initially bare Rh(100), after adsorbing 7.0 S per nm² (1.15 nm² cell) was studied in r2SCAN+rVV10 (remark: from a provisional projection; its electronic state is in doubt; r2SCAN+rVV10's magnetism here may be an artefact), where its initial-state average ICOHP of the back bonds to Rh left unbroken, for surface Rh that gains 2 added S neighbors equals -1.33 eV and its mean ICOHP of the intact Rh–Rh back bonds after modification, for surface Rh bonded to 2 added S equals -1.09 eV.